DFT results

[PBE] rhombohedral Ce₅Ir₁₃ (space group No. 166): enthalpy of formation = -0.7 eV atom⁻¹
[r2SCAN] orthorhombic ReO₂, no spin: enthalpy of formation = -1.6 eV atom⁻¹ [experiment: ReO2 (orthorhombic, Pbcn): formation enthalpy = -449 kJ/mol (298 K)]
[PBEsol] tetragonal LiCu₅Si₂ (space group No. 123): enthalpy of formation = -0.2 eV atom⁻¹
[r2SCAN] monoclinic SrNpF₆ (space group No. 11): enthalpy of formation = -4.1 eV atom⁻¹